Simulation summary

Compound & Theory & Remark & n-type Schottky barrier height [eV] & p-type Schottky barrier height [eV] \\
\hline
I4/mmm MoSi2(110) on I41/a SrZnF4(001), fit 2 & r2SCAN+rVV10 with HSE06 band edges & this method failed a lab check: a barrier's change between two metals on one substrate & 1.37 & 6.28 \\